Simulation summary

Within HSE06 ΔSCF on r²SCAN+rVV10 geometries, a Cl atom (bonded to Zr, and to Hf of the surface; Cl-Zr 2.57 Å, Cl-surface Hf 2.62 Å) of intact adsorbed ZrCl4 on amorphous HfO₂ with 6.7 OH groups/nm² (at a coverage of 0.84/nm²) (remark: its lab check passed, but had no case like this; one small patch, and a learned potential made the glass; a bond of the surface opens) is found to have a core-level Cl 2p3/2 binding energy (from the vacuum level of the adsorbate-free surface, calibrated to one measured line) of 203.42 eV.
dissociative electron attachment to gas-phase RhO(OH)₂ yielding O⁻ and Rh(OH)₂ was studied in B2GP-PLYP-D3(BJ)//ωB97X-D3(BJ) (remark: not checked against measurements), where its thermochemical threshold energy at 0 K equals 2.82 eV.
An In atom (with a share of the trapped electrons; neighbours O at 2.19, 2.20, 2.24, 2.28 and 2.63 Å; nearest metal Ga at 2.78 Å; 1.84 Å from the defect) at an O vacancy (charge 0; the missing O was bonded to 2 In and 1 Ga; nearest metals Ga at 1.4 Å, In at 1.8 Å, In at 2.3 Å, Zn at 2.7 Å and Zn at 3.4 Å) in amorphous In-Ga-Zn oxide (In:Ga:Zn = 4:2:3) was studied in HSE06 on r²SCAN geometries (remark: such values missed their lab check, which had only other elements; a learned potential made the glass; the sign means little, as η is near 1), where its quadrupole coupling C_Q of ¹¹⁵In equals -249 MHz and its field-gradient asymmetry η equals 0.96.
Within HSE06, a nitrogen interstitial (Nᵢ) in α-calcium fluoride (remark: a lower state may be missing; the guest may have taken a host atom's site; a further charge may be stable; this method missed its lab check) is found to have a lowest stable charge of -3 e.